- TlMoO2F3 (space group P21): r2SCAN meta-GGA calculated band gap 3.18 eV
- YMgNiAl3 (space group Cmcm): r2SCAN meta-GGA density 3.89 g/cm³, energy above competing phases -1 meV/atom, cohesive energy 4.07 eV/atom, states at Fermi level 0.32 per eV per atom
- chalcopyrite CuAlSe2 (space group I-42d): r2SCAN meta-GGA (remark: without LO-TO splitting) top optical phonon 367 cm⁻¹
- Cs3OI (space group P63/mmc): r2SCAN+rVV10 density 4.62 g/cm³, energy above competing phases -63 meV/atom, cohesive energy 2.83 eV/atom